First-principles data

RbFeH₄ [#12] by r2SCAN -> effective mass of electrons 1.90 m_e
C₂H₁₂B₂N₂ [#14] by r²SCAN+rVV10 -> effective mass of electrons 1.60 m_e
BaMgSiS₄ [#11] by r2SCAN -> effective mass of electrons 1.50 m_e
Ba₂YFe₃O₈ [#123] by r²SCAN+U -> effective mass of electrons 3.30 m_e